Calculated properties

## MnCuSrTe₃ (P2₁/m)
HISS results
average DOS within approximately ±0.4 eV of the Fermi level: 0.384 states/eV per atom
spin polarization near EF: 73.40 %
maximum site-projected spin moment: 4.572 Bohr magnetons

## Sc4S (R-3m)
HSE06 results
remark: doubtful: it includes the strain energy of another functional's geometry
formation enthalpy: -0.77 eV per atom

## ZnRh₆Ir (P4/mmm), ruthenium on the rhodium site (Ru_Rh) (next to 4 Ir and 8 Rh), 1 of 24 replaced
HSE06 results
average DOS within approximately ±0.4 eV of the Fermi level: 0.635 states/eV per atom

## Zn₃Au₉La (P1̄), neutral antisite lanthanum on the gold sublattice (La_Au) (12-fold site), 26-atom supercell
SG4 results
average DOS within approximately ±0.4 eV of the Fermi level: 0.369 states/eV per atom

## SnCoTi₄ (P4/mcc), (101) facet, 6.0 Å slab
LDA results
work function φ: 4.17 eV

## CeTi2O6 (P-31m), (11-20) surface, 7.6 Å film
r2SCAN+rVV10 results
computed band gap: 1.87 eV
experimental value: bulk CeTi2O6 (C2/m): band gap 2.7 eV

## In₄N₃P (P3m1), neutral nitrogen vacancy (V_N) (site 3 of 3), 32-atom supercell
SG4 results
average DOS within approximately ±0.4 eV of the Fermi level: 0.150 states/eV per atom

## NbRuP (Pnma)
r2SCAN results
average volume per atom: 14.1 Å³ per atom

## RhAsTe (P2₁3)
AM05 results
remark: doubtful: it includes the strain energy of another functional's geometry
formation enthalpy: -0.49 eV per atom

## Ti₄N₂PSb (P6̄m2)
r2SCAN results
average DOS within approximately ±0.4 eV of the Fermi level: 0.524 states/eV per atom

## FeZn2 (Cmcm), (001) surface, 10.5 Å film
HSE06 results
remark: doubtful
spin polarization near EF: -23.16 %

## YLa₂Mg (P4mm)
PBEsol results
average volume per atom: 30.7 Å³ per atom

## HgCuF₅ (P1̄), bromine on the fluorine site (Br_F) (next to 2 Cu), 1 of 20 replaced
HSE06 results
remark: doubtful: it includes the strain energy of another functional's geometry
ΔE_sub: 2.16 eV

## MgLa2Zn (Fm-3m)
PET-MAD-S 1.6 (machine-learned potential) results
longitudinal acoustic velocity (polycrystalline average): 3.032 km s⁻¹
isotropic aggregate VS: 1.410 km s⁻¹
Debye temperature ΘD from the average sound velocity: 154.3 K

## ScRa₂SbO₆ (Fm3̄m), titanium on the scandium site (Ti_Sc), 1 of 4 replaced
LDA results
ΔE_sub: 2.42 eV

## Ti3Pt (Pm-3n), Re substituting for Ti, 1 in 24
HSE06 results
average DOS within approximately ±0.4 eV of the Fermi level: 0.764 states/eV per atom

## NbSi₂ (P3₁12), neutral antisite niobium on the silicon sublattice (Nb_Si), 27-atom supercell
WC results
average DOS within approximately ±0.4 eV of the Fermi level: 0.359 states/eV per atom

## Cu₃Ag₂Pd₆ (R3̄m), cadmium on the palladium site (Cd_Pd) (next to 3 Ag and 9 Pd), doped with 5.56% cadmium
r2SCAN results
lattice parameter a: 2.768 Å
lattice parameter c: 72.52 Å
⟨dNN⟩ (dopant site, 12-fold coordination): 2.814 Å
relative change in mean atomic volume: 0.783 %

## Bi₃In₃Te₅Se (Cm)
PBEsol results
bulk modulus B0: 32 GPa

## Co₂NiTe₄ (I4₁/amd), neutral nickel vacancy (V_Ni), 28-atom supercell
rMS-RPBEl results
average DOS within approximately ±0.4 eV of the Fermi level: 0.424 states/eV per atom

## RuPd7 (Fm-3m), neutral O interstitial, 32-atom cell, Ru-rich
PBEsol results
remark: doubtful
defect formation enthalpy ΔHf: 0.56 eV

## Au4Zn3In (P4/mmm), neutral Au vacancy, 32-atom cell, from the pure elements
r2SCAN+SOC results
remark: doubtful: it includes the strain energy of another functional's geometry
defect formation enthalpy ΔHf: 0.18 eV

## SrAl (R-3m), (11-20) surface, 11.2 Å film
HSE03 results
remark: doubtful: it includes the strain energy of another functional's geometry
surface energy σ: 0.71 J/m²

## GaAu₂BaSi (Cmme), palladium on the gold site (Pd_Au) (4-fold site), 1 of 12 replaced
PET-OMat-S (machine-learned potential) results
ΔE_sub: -0.34 eV